Crystal & Space group & Case & Method & Remark & Result \\
\hline
rhombohedral IrCu$_{2}$In & R3m & at 2.5 GPa & LAK & - & density of states within about 0.2 eV of the Fermi level 0.453 states/eV per atom \\
tetragonal Pb$_{2}$TiNbO$_{6}$ & P4/mmm & at 5 GPa & GGA-PBE & - & density of states within about 0.2 eV of the Fermi level 0.230 states/eV per atom \\
rhombohedral CoCdO$_{3}$ & R$\bar{3}$ & - & GGA-PBEsol & - & density of states within about 0.2 eV of the Fermi level 0.473 states/eV per atom; largest spin moment on one atom 0.764 μB \\
tetragonal AgIn & P4/mmm & +2% biaxial strain in the (110) plane & MS2 & - & density of states within about 0.2 eV of the Fermi level 0.343 states/eV per atom; mean Fermi velocity 11.95 10⁵ m/s \\
orthorhombic TiVO$_{4}$ & Cmmm & - & GGA-PBE & - & density of states within about 0.2 eV of the Fermi level 0.463 states/eV per atom; spin polarisation near the Fermi level 99.87 %; largest spin moment on one atom 1.087 μB \\
tetragonal ordered Hf$_{0.25}$Zr$_{0.75}$N & P4/mmm & - & GGA-PBEsol & - & density of states within about 0.2 eV of the Fermi level 0.309 states/eV per atom \\
Ru2CoNi & P2/m & - & GGA-PBEsol & - & density of states within about 0.2 eV of the Fermi level 1.595 states/eV per atom; mean Fermi velocity 2.321 10⁵ m/s; spin polarisation near the Fermi level -21.19 %; largest spin moment on one atom 1.644 μB \\
hexagonal Ag$_{4}$NCl & P$\bar{6}$m2 & - & vdW-DF & - & density of states within about 0.2 eV of the Fermi level 0.229 states/eV per atom \\
hexagonal SnAl$_{2}$ & P6$_{2}$22 & - & DFT-LDA & - & density of states within about 0.2 eV of the Fermi level 0.496 states/eV per atom \\
tetragonal Na$_{2}$TaBiO$_{6}$ & P4/mmm & - & GGA-PBEsol & doubtful & density of states within about 0.2 eV of the Fermi level 0.148 states/eV per atom \\
trigonal WAlN$_{2}$ & P3m1 & - & GGA-PBEsol & - & density of states within about 0.2 eV of the Fermi level 0.679 states/eV per atom; mean Fermi velocity 2.406 10⁵ m/s \\
ZrTa2C3 & P-3m1 & - & r²SCAN & - & density of states within about 0.2 eV of the Fermi level 0.265 states/eV per atom \\
tetragonal Bi$_{2}$CoAlO$_{6}$ & P4/mmm & - & GGA-PBE & - & density of states within about 0.2 eV of the Fermi level 0.299 states/eV per atom; spin polarisation near the Fermi level -57.92 %; largest spin moment on one atom 0.521 μB \\
SiGa & Fm-3m & - & r²SCAN & - & density of states within about 0.2 eV of the Fermi level 0.377 states/eV per atom; mean Fermi velocity 14.39 10⁵ m/s \\
rhombohedral PbSnSb$_{2}$ & R3m & on the lattice of PbSnBi2 & DFT-LDA & - & density of states within about 0.2 eV of the Fermi level 0.582 states/eV per atom; mean Fermi velocity 8.619 10⁵ m/s \\
TaWC & C2/m & -3.6% biaxial strain in the (001) plane & GGA-PBE & - & density of states within about 0.2 eV of the Fermi level 0.327 states/eV per atom; energy relative to the unstrained cell 73.75 meV/atom; mean in-plane stress, positive in tension -25.58 GPa \\
monoclinic AuCu$_{3}$Sn$_{4}$ & C2/m & -2.25% biaxial strain in the (001) plane & GGA-PBEsol & - & density of states within about 0.2 eV of the Fermi level 0.310 states/eV per atom; energy relative to the unstrained cell 10.55 meV/atom \\
rhombohedral Hf$_{3}$V$_{2}$N$_{5}$ & R$\bar{3}$m & - & GGA-PBE & doubtful & density of states within about 0.2 eV of the Fermi level 0.510 states/eV per atom; spin polarisation near the Fermi level 21.41 %; largest spin moment on one atom 0.678 μB \\
trigonal Ta$_{2}$MoC$_{3}$ & P$\bar{3}$m1 & - & MS2 & - & density of states within about 0.2 eV of the Fermi level 0.406 states/eV per atom \\
monoclinic Pt$_{2}$CuAl$_{5}$ & Pm & +3% biaxial strain in the (010) plane, other dimensions held & GGA-PBEsol & - & density of states within about 0.2 eV of the Fermi level 0.307 states/eV per atom; energy relative to the unstrained cell 22.96 meV/atom; mean in-plane stress, positive in tension 7.861 GPa \\
Cu5Ge2 & R-3m & - & GGA-PBEsol & - & density of states within about 0.2 eV of the Fermi level 0.311 states/eV per atom \\
L12 Ag$_{3}$Au & - & - & DFT-LDA & - & density of states within about 0.2 eV of the Fermi level 0.254 states/eV per atom; mean Fermi velocity 11.14 10⁵ m/s \\
In3SbTe6 & R3m & - & DFT-LDA & - & density of states within about 0.2 eV of the Fermi level 0.282 states/eV per atom \\
SbVSe4 & P-6m2 & - & optB88-vdW & - & density of states within about 0.2 eV of the Fermi level 0.445 states/eV per atom; spin polarisation near the Fermi level -24.76 %; largest spin moment on one atom 0.961 μB \\
orthorhombic Ba$_{3}$Al$_{2}$Sn$_{2}$ & Immm & +2.4% biaxial strain in the (001) plane, other dimensions held & AM05 & - & density of states within about 0.2 eV of the Fermi level 0.378 states/eV per atom \\
tetragonal CoAl$_{4}$ & I4/m & -0.8% uniaxial strain along [001] & GGA-PBEsol & - & density of states within about 0.2 eV of the Fermi level 0.481 states/eV per atom; energy relative to the unstrained cell 0.428 meV/atom; uniaxial stress, positive in tension -1.198 GPa \\
HfTa & Cmmm & - & DFT-LDA & - & density of states within about 0.2 eV of the Fermi level 1.599 states/eV per atom; mean Fermi velocity 4.324 10⁵ m/s \\
cubic ordered Rb$_{0.5}$K$_{0.5}$Ag & Fm$\bar{3}$m & at 2 GPa & GGA-PBEsol & - & density of states within about 0.2 eV of the Fermi level 0.141 states/eV per atom \\
trigonal Ge$_{2}$SbAuTe$_{5}$ & P3m1 & - & GGA-PBE & - & density of states within about 0.2 eV of the Fermi level 0.661 states/eV per atom \\
tetragonal Li$_{2}$PbSn & P4/mmm & -1.5% uniaxial strain along [110] & GGA-PBEsol & doubtful: the k-mesh, or the interpolation on it, may be too coarse & density of states within about 0.2 eV of the Fermi level 0.397 states/eV per atom; mean Fermi velocity 9.780 10⁵ m/s \\
tetragonal ZrTaCoSi$_{2}$ & I$\bar{4}$m2 & -3% biaxial strain in the (001) plane, other dimensions held & GGA-PBEsol & - & density of states within about 0.2 eV of the Fermi level 0.750 states/eV per atom; spin polarisation near the Fermi level 3.81 %; largest spin moment on one atom 0.998 μB \\
PbSnSe$_{3}$ & - & two-dimensional crystal, +1.2% uniaxial strain in its plane, at right angles to a shortest lattice vector & r2SCAN+rVV10 & - & density of states within about 0.2 eV of the Fermi level 0.342 states/eV per atom \\